## [Y(HO2)(H2O)6]²⁺(aq), distorted dodecahedral, singlet, ligand bound by 1 O and 1 OH, protonated at coordinated O; ligand, in any protonation state: peroxide
ωB97M-V/SMD//B3LYP-D4 with no outer waters results
Y–O(ligand) WBI: 0.52
Wiberg bond order from Y to the ligand's OH: 0.27
lowest Y–H2O bond order (Wiberg): 0.30
Y–H₂O Wiberg bond order (highest value): 0.31